First-principles data

r²SCAN+rVV10 gives RhPaTe2 (P21/m) a 4d orbital population per Rh atom (occupied states) of 8.1, a Rh 4d-band center vs. VBM (occupied states) of -3.28 eV, a 6d orbital population per Pa atom (occupied states) of 2.9, a 5f orbital population per Pa atom (occupied states) of 1.7, a Pa 5f-band center vs. VBM (occupied states) of -1.69 eV and a 5s orbital population per Te atom (occupied states) of 1.7.
DFT (r2SCAN) gives La3Ni2Si7 (Cmmm) a 3p orbital population per Si atom (occupied states) of 2.7 and a DOS-weighted average of E − EF over occupied Si 3p states of -3.24 eV.
DFT (r2SCAN) gives Y2SnGe2 (Cmmm) a 4s orbital population per Ge atom (occupied states) of 1.3, a DOS-weighted average of E − EF over occupied Ge 4s states of -9.10 eV, a 4p orbital population per Ge atom (occupied states) of 2.9 and a DOS-weighted average of E − EF over occupied Ge 4p states of -3.53 eV.
r²SCAN+rVV10 gives C8H16FeN4Na2O4S2 (P21/c) a 2p orbital population per N atom (occupied states) of 3.7, a N 2p-band center vs. VBM (occupied states) of -3.00 eV, a 1s orbital population per H atom (occupied states) of 0.6, a H 1s-band center vs. VBM (occupied states) of -6.07 eV, a 3p orbital population per S atom (occupied states) of 2.5 and a S 3p-band center vs. VBM (occupied states) of -6.20 eV.
DFT (r2SCAN) predicts that Ag4Au3Ge (Immm) has a 4p orbital population per Ge atom (occupied states) of 3.0 and a DOS-weighted average of E − EF over occupied Ge 4p states of -3.58 eV.
DFT (r2SCAN) gives LaPd4Cu2Al (R-3m) a 3d orbital population per Cu atom (occupied states) of 9.8, a DOS-weighted average of E − EF over occupied Cu 3d states of -2.57 eV, a 3p orbital population per Al atom (occupied states) of 2.2 and a DOS-weighted average of E − EF over occupied Al 3p states of -4.13 eV.
r²SCAN+rVV10 gives Ti2PdBi (P-3m1) a 3d orbital population per Ti atom (occupied states) of 2.9, a DOS-weighted average of E − EF over occupied Ti 3d states of -1.45 eV, a 4d orbital population per Pd atom (occupied states) of 9.2, a DOS-weighted average of E − EF over occupied Pd 4d states of -3.88 eV, a 6s orbital population per Bi atom (occupied states) of 1.8 and a DOS-weighted average of E − EF over occupied Bi 6s states of -10.62 eV.
DFT (r2SCAN) predicts that Mg3Au4Al4 (Immm) has a 5d orbital population per Au atom (occupied states) of 9.7, a DOS-weighted average of E − EF over occupied Au 5d states of -5.63 eV, a 3p orbital population per Al atom (occupied states) of 2.7 and a DOS-weighted average of E − EF over occupied Al 3p states of -3.72 eV.
r²SCAN+rVV10 predicts that Ba2Pd2Bi (Immm) has a 5p orbital population per Ba atom (occupied states) of 6.0, a DOS-weighted average of E − EF over occupied Ba 5p states of -13.75 eV, a 4d orbital population per Pd atom (occupied states) of 9.6, a DOS-weighted average of E − EF over occupied Pd 4d states of -2.52 eV, a 6s orbital population per Bi atom (occupied states) of 1.8 and a DOS-weighted average of E − EF over occupied Bi 6s states of -10.69 eV.
DFT (r2SCAN) gives Zr4GaPN2 (P-6m2) a 4d orbital population per Zr atom (occupied states) of 2.8, a DOS-weighted average of E − EF over occupied Zr 4d states of -3.20 eV, a 4s orbital population per Ga atom (occupied states) of 1.2, a DOS-weighted average of E − EF over occupied Ga 4s states of -6.26 eV, a 4p orbital population per Ga atom (occupied states) of 2.2 and a DOS-weighted average of E − EF over occupied Ga 4p states of -2.37 eV.
r²SCAN+U gives YCrNpO6 (P-31c) a 4d orbital population per Y atom (occupied states) of 1.0, an Y 4d-band center vs. VBM (occupied states) of -3.64 eV, a 3d orbital population per Cr atom (occupied states) of 4.1, a Cr 3d-band center vs. VBM (occupied states) of -2.30 eV, a 6d orbital population per Np atom (occupied states) of 1.6 and a Np 6d-band center vs. VBM (occupied states) of -4.36 eV.
r²SCAN+U predicts that Tl3MoF6 (R-3m) has a 6s orbital population per Tl atom (occupied states) of 1.8, a Tl 6s-band center vs. VBM (occupied states) of -3.77 eV, a 6p orbital population per Tl atom (occupied states) of 0.5, a Tl 6p-band center vs. VBM (occupied states) of -4.36 eV, a 4d orbital population per Mo atom (occupied states) of 3.9 and a Mo 4d-band center vs. VBM (occupied states) of -2.42 eV.